DFT results

interstitial Ga near the interface of amorphous Al2O3 on amorphous InGa3Zn2O8, 6.8 Å into the amorphous InGa3Zn2O8 from interface 1, bonded to 4 O at charge +3, bonded to 1 In + 3 O at charge +1 / hybrid DFT (HSE06) (remark: one site in one model; a metastable level; includes a wider rearrangement of the stack; not converged with the cell's size; this method missed its lab check; includes rebonding) / charge transition level above the a-InGa3Zn2O8 VBM for +2 → +1, at the fixed geometry of the initial charge state 2.99 eV / relaxation energy after the vertical transition from charge +2 to +1 1.37 eV / charge transition level above the a-InGa3Zn2O8 VBM for +1 → +2, at the fixed geometry of the initial charge state 0.60 eV / relaxation energy after the vertical transition from charge +1 to +2 1.01 eV / configuration-coordinate difference ΔQ between the +2 and +1 charge states 34.3 amu^½ Å
indium on the hafnium site near the interface of a-HfO2 on a-InGa3Zn2O8, interface 2, depth 2.2 Å into a-HfO2, 6 oxygen neighbors / hybrid DFT (HSE06) (remark: one site in one model; a metastable level; the glass itself may hold the carrier; this method missed its lab check) / charge transition level above the a-InGa3Zn2O8 VBM for 0 → -1, at the fixed geometry of the initial charge state 2.53 eV / relaxation energy after the vertical transition from charge 0 to -1 1.58 eV / configuration-coordinate difference ΔQ between the 0 and -1 charge states 5.7 amu^½ Å